Rb₃InOS₂ (C2/m, no. 12) was studied in r2SCAN+rVV10, where its max. phonon frequency equals 498 cm⁻¹ and its ω$_{LO}$,max at Γ equals 498 cm⁻¹.